Calculated properties

monolayer WSSe (Se side down) on Pb(111)
functional: r2SCAN+rVV10 with HSE06 band edges
remark: this method failed a lab check: a barrier's change between two contacts, against spectra
electron injection barrier: 0.748 eV
hole injection barrier: 1.182 eV

TiSi contact on Si(001), with segregated C
functional: r2SCAN with HSE06 band edges
remark: this method failed its lab check
electron injection barrier: 0.41 eV
hole injection barrier: 0.71 eV

NiSi contact on InAlAs2(001)
functional: r2SCAN with HSE06 band edges
remark: this method failed a lab check: a barrier's change between two contacts on one III–V crystal; this method failed a lab check: a barrier's change between two nitrides or other such compounds on Si or Ge
electron injection barrier: 0.59 eV
hole injection barrier: 0.77 eV

Ge substituting for Si at the C49-TiSi2(131)/Si(111) interface, 1.3×10¹⁴ per cm²
functional: DFT (r2SCAN)
remark: an idealized interface; this method failed its lab check
electron Schottky barrier height: 0.67 eV
ΦBp: 0.11 eV

HoTe(100)/GeS(100)
functional: r2SCAN+rVV10 with HSE06 band edges
remark: this method failed a lab check: a barrier's change between two metals on one substrate; 4f levels left out
electron injection barrier: 0.27 eV
hole injection barrier: 1.41 eV

SrVO3 contact on ZnO(000-1)
functional: r2SCAN with HSE06 band edges
remark: this method failed its lab check
electron injection barrier: 1.77 eV
hole injection barrier: 0.73 eV

1L MoSSe (Se side down)/Co(0001)
functional: r2SCAN+rVV10 with HSE06 band edges
remark: this method failed a lab check: a barrier's change between two contacts, against spectra
electron injection barrier: 0.813 eV
hole injection barrier: 1.134 eV

Fm-3m VH2(110) on I41/amd HfSiO4(100)
functional: r2SCAN+rVV10 with HSE06 band edges
remark: this method failed a lab check: a barrier's change between two metals on one substrate
electron injection barrier: 2.32 eV
hole injection barrier: 4.97 eV

Ni(111)/Sb2O3(100) interface
functional: r2SCAN+rVV10 with HSE06 band edges
electron injection barrier: 1.33 eV

Y5Ge3(10-10)/zinc-blende BN(110)
functional: r2SCAN+rVV10 with HSE06 band edges
remark: this method failed a lab check: a barrier's change between two metals on one substrate
electron injection barrier: 2.19 eV
hole injection barrier: 3.61 eV

YAg(110)/cubic C(110)
functional: r2SCAN+rVV10 with HSE06 band edges
remark: this method failed a lab check: a barrier's change between two metals on one substrate
electron injection barrier: 4.19 eV
hole injection barrier: 1.11 eV

Cr3Si on Si(110), with segregated N
functional: r2SCAN with HSE06 band edges
remark: this method failed its lab check
electron injection barrier: 0.52 eV
hole injection barrier: 0.60 eV